crystal & symmetry & functional & v$_L$ (polycrystal) [km s⁻¹] & aggregate shear-wave velocity V$_S$ [km s⁻¹] & Θ$_D$ (elastic) [K] & experimental value \\
\hline
Pd$_7$In & Fm$\bar{3}$m & DFT-PBEsol & 4.706 & 2.152 & 292.4 & - \\
La$_2$CuSi & Pmmm & DFT-PBEsol & 3.823 & 1.965 & 228.4 & - \\
In4AlPN4 & Imm2 & PET-MAD-S 1.6 (machine-learned potential) & 5.779 & 3.037 & 399.8 & - \\
Ba$_2$NbSnO$_6$ & Fm$\bar{3}$m & MACE-MPA-0 (machine-learned potential) & 5.244 & 3.308 & 440.9 & - \\
aluminum nitride & R3m & DFT-PBEsol & 10.55 & 6.072 & 917.0 & AlN (P63mc): transverse speed of sound 6360 m/s, Debye temperature 1150 K (298 K); AlN (wurtzite, P63mc): longitudinal speed of sound 10.127 km/s \\
Sr$_6$Mg$_3$ZnCu$_2$ & Cmmm & DFT-PBEsol & 3.612 & 2.107 & 223.3 & - \\
antifluorite magnesium germanide & - & PET-OMAD-S (machine-learned potential) & 5.526 & 3.358 & 397.6 & Debye temperature 363 K \\
AgCuIn$_2$ & Amm2 & DFT-PBEsol & 3.517 & 1.586 & 200.4 & - \\
Fe$_3$TiSi$_2$ & P$\bar{3}$m1 & DFT (r2SCAN) & 8.371 & 4.963 & 738.0 & - \\
Ti$_2$Ru$_6$B & Fm$\bar{3}$m & SevenNet-0 (machine-learned potential) & 5.240 & 1.392 & 197.1 & - \\
SnZrI$_4$Cl$_2$ & P$\bar{1}$ & DFT-PBEsol & 2.310 & 1.341 & 134.4 & - \\
Mg2CuAgSb2 & P-4m2 & DFT (r2SCAN) & 4.337 & 2.304 & 276.4 & - \\